Computed values

At the r²SCAN+rVV10 level, a surface O atom (bonded to 2 Hf, and to Si of the adsorbate; level with the adsorbate-free surface's top heavy atom) beside reacted SiMe3Cl (split into C3H9Si (on O) and Cl (on Hf)) on HfO2(001) (monoclinic, fluorinated, bridging F: 7.6 nm⁻²) (coverage 0.95 per nm²) (remark: one of several forms of this termination; the surface is metastable, as it has a lower form; other products may be lower) shows a bond length O-Hf of 2.12 Å and a bond length O-Si (to the adsorbate) of 1.72 Å.